First-principles data

Al2Cu2Ni, thin (0001)-oriented layer, film thickness ~10 Å, plane indexed on the ordered lattice, Mn replacing the outermost Al atoms | HSE12s | net spin moment 2.0 Bohr magnetons per atom
tetragonal AuGa2RhSr in P4/nmm | GGA-PBEsol | c33 110.0 GPa | c44 33.50 GPa | Voigt-Reuss-Hill Poisson ratio ν_VRH 0.345 | longitudinal sound speed in the polycrystalline material 3.844 km s⁻¹ | aggregate shear-wave velocity VS 1.868 km s⁻¹ | Debye temperature (elastic) 231.2 K
tetragonal Ca2Cu4PSi3 in P4mm, neutral Cu-on-Si antisite defect (site 3 of 3), relative to the pure elements, supercell of 40 atoms | PET-OMAD-S (machine-learned potential) | energy of formation 1.1 eV
Hg2Zn2S3Se in Cm, Bi substituting for Se, 1 in 4 | r²SCAN+rVV10 (remark: doubtful: it includes the strain energy of another functional's geometry) | substitution energy E_sub 2.6 eV
hexagonal Hf2S in P6_3/mmc, Hf-site Au, 1 out of 16 | GGA-PBEsol | electronic density of states near the Fermi level (within about 0.4 eV) 0.481 states/eV per atom
monoclinic As2Ga2InSb in Cm, (010)-oriented surface, 10.5 Å thick film | WC | E_vac − E_CBM 4.0 eV
tetragonal Ba2NbO4 in I4/mmm | PBEsol+DMFT | largest persistent d-electron local moment in the paramagnet 0.398 μ_B | max. d-shell μ_inst 1.484 μ_B | quasiparticle mass renormalization 1.404
In3Ga3P4Sb2 in Cm | r²SCAN | average distance d_avg from Ga to the 4 nearest atoms 2.481 angstrom | average distance d_avg from In to the 4 nearest atoms 2.636 angstrom
K2SBr3Cl3 in Fmm2 | HSE06 | theoretical density 2.881 g cm⁻³ | average nearest-neighbor distance ⟨dNN⟩ 2.641 angstrom | a-axis length 10.09 angstrom | unit-cell edge length b 10.22 angstrom | lattice constant c 10.21 angstrom | mean nearest-neighbour (NN) separation for chlorine 2.302 angstrom
orthorhombic Al3AsInSb3 in Amm2 | HSE06 | theoretical largest energy gap near the Fermi level 1.009 eV | theoretical energy separation between the highest filled and lowest empty states 1.009 eV
cubic Co5NiS8 in F-43m, Ni-site Cu, 1 out of 4 | GGA-PBEsol | electronic density of states near the Fermi level (within about 0.4 eV) 0.594 states/eV per atom
TiVMo6 in P4/mmm, Zr substituting for V, 1 in 4 | HSE06 | electronic density of states near the Fermi level (within about 0.4 eV) 0.553 states/eV per atom
monoclinic Cd2Cs2Po2S in C2/m | HSE06 | mean atomic volume 40 Å3/atom
orthorhombic Mg2Pt5Sb in Pbam | BEEF-vdW | electronic density of states near the Fermi level (within about 0.4 eV) 0.366 states/eV per atom
monoclinic Al3As5Ga3N in Pm | LDA | electronic density of states near the Fermi level (within about 0.4 eV) 0.033 states/eV per atom
tetragonal Bi2CsMg2Rb in P4mm, neutral vacant Bi site (site 2 of 2), supercell of 48 atoms | GGA-PBEsol (remark: doubtful) | net spin magnetic moment per cell 0.485 μ_B | largest atomic spin magnetic moment 0.021 μ_B